Q: What does DFT (LDA) give for Na2Zn3Te4 (No. 215)?
A: The atomic volume is 28 Å3/atom.

Task: estimate the PET-OMat-S (machine-learned potential) result for TiCrN (No. 156) (remark: without LO-TO splitting).
Answer: top zone-centre optical mode 605 cm⁻¹

Task: estimate the rigid-ion Morse (force field) result for ordered Zr0.75Ti0.25O2 (No. 121) (biaxially strained by -2% in the (110) plane).
Answer: energy difference ΔE with respect to the unstrained lattice 10.07 meV/atom and average of the two in-plane principal stresses (tension taken as positive) -7.498 GPa

Task: estimate the PBE+D3(BJ) result for Al4Te2SeS (No. 156) ([1-100] axis strained uniaxially by -2%).
Answer: electron effective mass m* 0.42 m0

Q: What does WC give for Ta4C3N (No. 42) (shear strain of +3.38% between the [100] and [010] directions) (remark: doubtful: it includes the strain energy of another functional's geometry)?
A: The energy difference ΔE with respect to the unstrained lattice is 5.186 meV/atom.

Q: What does DFT-PBEsol give for Nb2MoN3 (No. 187) (fixed W2MoN3 cell)?
A: The mean nearest-neighbour (NN) spacing is 2.173 angstrom and the average Nb-site bond length (6 nearest neighbors) is 2.193 angstrom.

Q: What does PET-OMat-S (machine-learned potential) give for TiNb3C2N2 (No. 156) (biaxially strained by -0.5% in the (0001) plane)?
A: The energy difference ΔE with respect to the unstrained lattice is 1.014 meV/atom and the average of the two in-plane principal stresses (tension taken as positive) is -2.871 GPa.

Q: What does DFT-PBEsol give for Zn3S2Se (No. 156) (biaxially strained by +1.5% in the (0001) plane)?
A: The hole effective mass (harmonic mean over directions) is 0.362 m0, the energy difference ΔE with respect to the unstrained lattice is 3.659 meV/atom and the average of the two in-plane principal stresses (tension taken as positive) is 2.155 GPa.

Task: estimate the DFT-HSE06 result for a two-dimensional structure of Bi3SbTe6 (-3% equibiaxial in-plane strain).
Answer: ionization energy 5.1 eV

Q: What does SCAN give for Ti3Mn3Sn2 (No. 187) (remark: doubtful)?
A: The DOS within ~0.2 eV of EF is 0.700 states/eV per atom, the spin polarisation of the electronic states near the Fermi level is -53.28 % and the maximum local spin moment is 3.494 μB.

Q: What does DFT-PBEsol give for NaCl-type ZnS?
A: The total energy with respect to the P63mc structure is 269.7 meV/atom.

Task: estimate the DFT-PBE result for V9Au2Al (Pmmm).
Answer: net magnetic moment μ 0.2 μB per atom